1. H loss from cyclic CH₂CH₂CH₂CHCH* to cyclic CH₂CH₂CHCHCH* and adsorbed H on Al-terminated Ni₂Al₃(101̄1): r2SCAN+rVV10//rev-vdW-DF2 (remark: the same calculation in rev-vdW-DF2 missed its lab check) activation barrier relative to the adsorbed reactant 1.02 eV, energy of the activated complex relative to the reactant in the gas phase -0.69 eV
2. 4H-carborundum, fluorine-magnesium pair (Fᵢ–Mg_Si), k configuration on the Si sublattice, M(q = 0) = 1 μ_B, M(q = -1) = 0 μ_B: DD-r2SCAN + one-dimensional multiphonon theory with HSE06 coupling (remark: the carrier changes its orbital on the way; one vibration describes it poorly; from an extrapolated curve; other routes probably dominate; such values missed their lab check badly, and real capture can be far faster) hole-capture cross section of the -1 charge state at room temperature, direct multiphonon process 8.8e-17 cm²
3. amorphous In-Ga-Zn oxide (In:Ga:Zn = 5:1:3), Ga atom (bonded to 5 O at 1.84 to 1.99 Å), defect-free, quenched sample 5: LAK on r2SCAN geometries (remark: such values missed their lab check; a learned potential made the glass; the sign means little, as η is near 1) ⁷¹Ga C_Q -10.6 MHz
4. Ge(111):F with one F per top Ge, etch step (*Ge)3GeF + H2O(g) → (*Ge)3Ge(OH) + HF(g) (H2O replacing F), in-plane supercell area: 1.25 nm2: transition-state theory on rev-vdW-DF2//r2SCAN+rVV10 (remark: r2SCAN+rVV10 missed its lab check on barriers) log10 of the rate of passing over the activation barrier in s⁻¹ per available site, gas reactant at 1 Torr, 25 °C 0.0, log10 of the rate of passing over the activation barrier in s⁻¹ per available site, gas reactant at 1 Torr, 250 °C 0.8, log10 of the rate of passing over the activation barrier in s⁻¹ per available site, gas reactant at 1 Torr, 600 °C 1.3, log10 of the surface reaction rate constant in s⁻¹ at 25 °C, from the adsorbed state 3.4, log10 of the surface reaction rate constant in s⁻¹ at 250 °C, from the adsorbed state 7.0, log10 of the surface reaction rate constant in s⁻¹ at 600 °C, from the adsorbed state 8.8
5. (011̄2) surface of α-AlF₃ at its pentacoordinate site, reaction Al(acnac)2* + F* + Hacnac(g) → Al(acnac)3* + HF(g) (acnac = 4-iminopent-2-en-2-olate) at a top Al atom (originally bonded to 5 F), in-plane supercell area: 1.92 nm2: HSE06-D3(BJ)//r2SCAN+rVV10 (remark: not checked against measurements; a state may be metastable) ligand-uptake reaction energy 1.15 eV
6. amorphous In-Ga-Zn-O (In:Ga:Zn = 2:3:1), hydroxyl's H at interstitial H (charge +1): HSE06 on r2SCAN geometries (remark: such values missed their lab check, which had only other elements; a learned potential made the glass; some sites aren't minima in HSE06; some sites include a lasting rearrangement of the glass) average absolute value of C_Q(²H) across 34 sites 0.240 MHz, minimum magnitude of the ²H quadrupolar coupling constant C_Q over 34 sites 0.143 MHz, ²H C_Q magnitude (max. of 34 sites) 0.286 MHz, standard deviation (1σ) of the magnitude of the ²H quadrupolar coupling constant C_Q over 34 sites 0.038 MHz, mean magnitude of the nuclear quadrupole coupling constant C_Q of ²H over the 4 sites whose O is bonded to 2 Ga 0.253 MHz, magnitude of the ²H NQCC C_Q, 3-site average for O–H groups bound through O to 2 In and 1 Zn 0.233 MHz
7. zinc-blende GaP [F-43m], P on Ga's site, charge +1, spin 1/2, about C3v symmetry, nucleus: P with 3 Ga at 2.34 to 2.35 Å and 1 P at 2.57 Å, with the most spin: PBEsol on HSE06 geometries N↑ − N↓ in the atom's Voronoi cell 0.316 electrons
8. alpha-Al2O3 [R-3c], Si on Al's site next to Zr on Al's site, charge +1, spin 1/2, about C1 symmetry, nucleus: Zr with 6 O at 1.99 to 2.19 Å, part of the defect and with the most spin: r2SCAN on HSE06 geometries (remark: this charge is never the stable one) N↑ − N↓ in the atom's Voronoi cell 0.679 electrons
9. perovskite BaTiO₃:Ca,Zr (4 Ca_Ba + 4 Zr_Ti per 8 f.u.), one SQS supercell relaxed to zero stress, P1 symmetry, pseudocubic a ≤ b ≤ c: PBEsol on r2SCAN+rVV10 geometries (remark: not checked against measurements) a-axis Born effective charge averaged over the Ti atoms 6.14 e, mean titanium dynamical effective charge along the b axis 5.89 e, avg. Ti Born effective charge (BEC, cc component) 5.16 e, a-axis Born effective charge averaged over the Zr atoms 6.14 e, mean zirconium dynamical effective charge along the b axis 6.13 e, avg. Zr Born effective charge (BEC, cc component) 5.82 e
10. (0001) surface of β-Si₃N₄ with NH₂ and NH coverages of 6.0 and 6.0 nm⁻², Si atom (in a molecule with no bond to the surface; bonded to 4 O) of intact adsorbed Si(OEt)4, coverage 0.67 × 10¹⁴ cm⁻²: r2SCAN ΔSCF on r2SCAN+rVV10 geometries (remark: its lab check passed, but had no case like this) BE(Si 2p3/2) relative to E_vac of the surface prior to adsorption (single-line experimental calibration) 106.90 eV, Si 2p3/2 chemical shift referenced to the substrate's own Si 2p3/2 line 2.23 eV, initial-state contribution to the Si 2p3/2 core-level shift relative to the substrate peak 1.26 eV, ΔBE_final(Si 2p3/2) vs. substrate peak 0.97 eV
11. protonolysis reaction Ru(NH₂)F₄(g) + NH₃(g) → Ru(NH₂)₂F₃(g) + HF(g): transition-state theory with Eckart tunneling on PBE0-D3(BJ)//ωB97X-D3(BJ) (remark: the same calculation in ωB97M-V missed its lab check on rates; overstated, as the saddle lies below the reactants) log10 k at 100 °C (high-pressure limit, k in cm³ molecule⁻¹ s⁻¹) -9.4, log10 k at 200 °C (high-pressure limit, k in cm³ molecule⁻¹ s⁻¹) -10.0, log10 k at 300 °C (high-pressure limit, k in cm³ molecule⁻¹ s⁻¹) -10.6, log10 k at 400 °C (high-pressure limit, k in cm³ molecule⁻¹ s⁻¹) -11.0
12. single Sn atom adsorbed on Pd(100): transition-state theory on RPBE with PBEsol's prefactor (remark: the same calculation in r2SCAN+rVV10 missed its lab check on barriers; the program warned about an electronic state; the slab's magnetism may be an artefact; the prefactor is assumed, and may be tenfold off) rate constant kex(25 °C) per path for exchange with a surface atom 2.7 s⁻¹, rate constant kex(100 °C) per path for exchange with a surface atom 730 s⁻¹, rate constant kex(250 °C) per path for exchange with a surface atom 420000 s⁻¹, rate constant kex(400 °C) per path for exchange with a surface atom 1.4e+07 s⁻¹
13. In-P bond oxidation in an aqueous medium with H₂O₂ as the oxidizing agent (InP represented by an In(OH)₂(H₂O)-PH₂ cluster), stepwise oxidative pathway, 1 M etchant, 3 added explicit waters: PBE0-D3(BJ)/SMD//B3LYP-D4 (remark: this method missed its lab check; B3LYP-D4 and ωB97M-V disagree, so the saddle may be misplaced; the metal has fewer neighbors than in many solids, so may react far more easily than its film; the metal may hold too few waters; ωB97M-V's barriers on metals are below measured ones) log10 of the Eyring rate constant per bond (s⁻¹) at 25 °C and 1 M etchant -5.7
14. Ga vacancy (V_Ga) near the heterojunction of pseudomorphic Al₀.₂₅Ga₀.₇₅N with GaN(0001), GaN (0001̄) N-face against Al₀.₂₅Ga₀.₇₅N, interface 2, 3.5 Å into Al₀.₂₅Ga₀.₇₅N, site bonded to 4 N: TASK (remark: one site in one model; shallow levels aren't counted) thermodynamically stable charge state for EF at the GaN valence band maximum 0.00 e, lowest-energy charge state with the Fermi level at the GaN CBM -3 e
15. SiHF₃* → SiHF₂* + F* on the Si-terminated Mo₅Si₃(110) surface: RPBE//rev-vdW-DF2 energy of the activated complex relative to the reactant in the gas phase 1.23 eV
16. hydroxylated hexagonal La2O3(0001), with 10.0 OH per nm², band of the O-H stretch of weakly hydrogen-bonded OH bonded to three La (2 modes per cell) at the reacting site after the step O-H* + MoO2Cl2 → O-MoO2Cl* + HCl, 1.2 nm² cell: rev-vdW-DF2 (remark: not checked against measurements; one of several forms of this termination; the product may have lower forms) infrared intensity per cell for polarization perpendicular to the surface 33 km/mol
17. amorphous Ta₂O₅ network, reaction Ta-O + HBr → Ta-Br + H-O of one molecule with one Ta-O bond, attack at the Ta of one TaO5 unit, 1.93 Å bond taken as typical, leaving O shared by 2 Ta with a bridging angle of 135°: r2SCAN on r2SCAN+rVV10 geometries (remark: the same calculation in r2SCAN+rVV10 missed its lab check on reaction energies; a learned potential made the glass; other bonds change too; the search is unsure in glasses with a metal; the molecule falls apart with next to no barrier; the attacked bond doesn't fully break; includes a lasting rearrangement of the glass) ΔEr with respect to the isolated gas molecule and the empty glass host (exothermic if < 0) 1.99 eV
18. the reaction CNH2* → NH2* + C* on Al/Cu-terminated θ-CuAl2(101): optB88-vdW//rev-vdW-DF2 (remark: the same calculation in rev-vdW-DF2 missed its lab check) activation barrier relative to the adsorbed reactant 0.69 eV
19. hafnon (hafnium(IV) silicate), ruthenium incorporated on the silicon sublattice (Ru_Si): HSE (remark: less sure for a partly filled d or f shell; the host's gap may be too narrow) E(3-/4-) - E_VBM 6.25 eV, E_CBM - E(3-/4-) 1.00 eV
20. loss of one H atom from adsorbed N₂H₄ to the Ir(211) surface, leaving NH₂NH* and H*, at a fluorine precoverage of 12.8 atoms per nm², periodic surface cell of 1.09 square nanometres: harmonic transition-state theory on optB88-vdW//rev-vdW-DF2 (remark: the same calculation in rev-vdW-DF2 missed its lab check on clean surfaces' barriers) log10 of the reverse reaction rate per site in s⁻¹ at unit coverages and 300 °C 5.7
21. HfZrO₄ (hafnium zirconate) [P2₁], gold interstitial (Auᵢ), ordered alloy: r2SCAN with HSE06 band edges (remark: a lower state may be missing; the carriers may be the host's own; a charge may not be stable; a further charge may be stable) highest stable charge state 4 e
22. H⁺-releasing reaction of aqueous [CeF₄(H₂O)₃]⁻ to [CeF₄(OH)(H₂O)]²⁻ + H₂O + H⁺: ωB97M-V/C-PCM//B3LYP-D4 with no outer waters and a literature proton hydration energy (remark: the same calculation in ωB97M-V/SMD missed its lab check) pKa (25 °C) 11.9
23. alpha-cristobalite SiO₂ (101) surface carrying 4.9 × 10¹⁴ single silanols/cm², band of the O-H stretch of weakly hydrogen-bonded OH bonded to Hf and Si (one mode per cell) at the reacting site after the step O-HfI3* + H2S → O-HfI2(SH)* + HI (earlier: HfI4 binds at O-H and loses I as HI), slab model with a cell area of 1.6 nm²: rev-vdW-DF2 (remark: the product may have lower forms) mean internuclear distance r of the bonds taking part in the stretch 0.986 angstrom
24. c-elemental silicon, selenium-aluminum pair (Se_Si–Al_Si), charge 0, spin 1/2, about C3v symmetry, nucleus: Si with 4 Si at 2.35 to 2.36 Å, 5.83 Å from the atom with the most spin, mean of 3 alike: HSE (remark: probably depends on the cell's size) N↑ − N↓ in the atom's Voronoi cell 0.004 electrons, PAW-sphere s spin population of the atom 0.002 electrons, p-projected spin magnetization within the atom's PAW sphere 0.001 electrons
25. wurtzite gallium mononitride, zinc-cadmium pair (Zn_Ga–Cd_Ga), charge -1, spin 1/2, about C1 symmetry, nucleus: Ga with 4 N at 1.92 to 1.95 Å, 3.54 Å from the atom with the most spin: HSE (remark: the isotropic part lacks core polarization) ⁶⁹Ga isotropic hyperfine coupling -17.7 MHz, Ga-69 dipolar hyperfine constant A_dip (A∥ = A_iso + 2A_dip) 0.37 MHz
26. amorphous In-Zn oxide (In:Zn = 1:3), O atom (bonded to 2 In and 2 Zn; 2.79 Å from the defect) at interstitial H (charge -1; as a hydroxyl; nearest metals Zn at 2.4 Å, Zn at 2.7 Å, Zn at 2.7 Å, In at 2.8 Å and In at 2.9 Å): r²SCAN (remark: such values missed their lab check; a learned potential made the glass; it may ionize in a larger cell; metals trap two of the electrons, and in HSE06 such forms are almost never as stable as charge +1; includes a lasting rearrangement of the glass; the sign means little, as η is near 1) NQCC C_Q for ¹⁷O 2.19 MHz, quadrupolar asymmetry parameter ηQ 0.93
27. Ni₃Si (trinickel silicide) [Pm3̄m], chlorine diffusing interstitially, P_HCl = P_H₂ = 1 bar, hypothetical dilute solution with compound formation suppressed: r2SCAN+rVV10 + harmonic transition-state theory on rescaled r2SCAN geometries and vibrations (remark: not checked against measurements; the small cell strains the interstitial, raising its energy; the small cell strains the saddle, raising its energy; reaching this path from the most stable site may cost more) log₁₀[Φ/(atoms m⁻¹ s⁻¹)] at 100 °C -86.0, log₁₀[Φ/(atoms m⁻¹ s⁻¹)] at 400 °C -40.0, log₁₀[Φ/(atoms m⁻¹ s⁻¹)] at 800 °C -18.6
28. N₂H₄* → NH₂NH* + H* step on ruthenium(0001) carrying 1.9 preadsorbed 1,3-cyclohexadiene (chd) molecules per nm², 1.59 nm² cell, chd: 1,3-cyclohexadiene: harmonic transition-state theory on rev-vdW-DF2 (remark: this method missed its lab check on clean surfaces' barriers) log₁₀ of the forward rate constant kf (s⁻¹) at 200 °C 7.9, log₁₀ of the forward rate constant kf (s⁻¹) at 300 °C 8.9, log₁₀ of the forward rate constant kf (s⁻¹) at 400 °C 9.6, log10 of the reverse reaction rate per site in s⁻¹ at unit coverages and 300 °C 0.7
29. monoclinic HfO2 [P21/c], Y on Hf's site next to interstitial H, in its lowest form at each charge: r²SCAN (remark: not checked against measurements) V_rel (q = 0) 7.0 Å3, strain derivative of the formation energy in charge state 0 under tensile biaxial strain in the (001) plane -169 meV/%, strain derivative of the defect formation energy under uniaxial tension along [100], charge state 0 -49 meV/%
30. SiO2 on GaN(1-100), Ga atom (bonded to 1 H at 1.54 Å and 3 N at 1.96 to 2.01 Å; bonded to the added H; 0.7 Å into the GaN from the interface) at an N vacancy with added 2 H (charge +1; 0.3 Å into the amorphous SiO2 from the interface) in a stack: r2SCAN ΔSCF on HSE06 geometries (remark: atoms' shifts narrowly missed their lab check; one small model of the interface; atoms move off their sites; a lower structure may be missing) XPS binding-energy shift of Ga 2p from the same atom's defect-free value 0.09 eV
31. wurtzite AlN [P63mc], O on N's site, net spin 0 μB at charge +1 and 1 μB at charge 0: HSE (remark: one charge is never the lowest (negative U); from an extrapolated curve; such barriers missed their lab check, and real ones can be far lower) electron capture barrier Eb (classical, CCD, initial charge state q = +1) 0.18 eV, Eb (Marcus), electron capture, q = +1 0.21 eV
32. aqueous-phase oxidation of the silicon–germanium bond in SiH(GeH₃)(OH)-GeH₃ (a model cluster for SiGe) using H₂O₂ as the oxidant along with NH₃, multi-step oxidation pathway, 3 extra explicit waters, 1 mol L⁻¹ pre-associated etchant: LC-ωPBE-D3(BJ)/SMD//B3LYP-D4 (remark: this method missed its lab check; the change with temperature is unreliable; ωB97M-V's barriers for Ge and SiGe are far above those from measured etch rates) log10 of the per-bond transition state theory rate in s⁻¹ at 80 °C with 1 M preformed etchant complex 1.2